Calculated properties

According to PBE, KScHf₂O₆ (C2/m, No. 12) has an average Sc-site bond length (6 nearest neighbors) of 2.140 Å.
At the PBE level, ScGa₂AlO₆ (Cm, No. 8) shows an average Sc-site bond length (6 nearest neighbors) of 2.109 Å.
At the PBE level, NaScSn₂O₆ (C2/m, No. 12) shows an average Sc-site bond length (6 nearest neighbors) of 2.136 Å.
According to PBEsol, Sc2Sb2S3Te3 (Cm) has an average Sc-site bond length (6 nearest neighbors) of 2.825 Å.
At the PBE level, ScSbTe3 (Cc) shows an average Sc-site bond length (6 nearest neighbors) of 2.993 Å.
According to r²SCAN, Sc₄HfGeSi₂O₁₄ (Cm, No. 8) has an average Sc-site bond length (6 nearest neighbors) of 2.150 Å.
At the r²SCAN level, Sc₄O₃S₃ (P2/m, No. 10) shows an average Sc-site bond length (6 nearest neighbors) of 2.379 Å.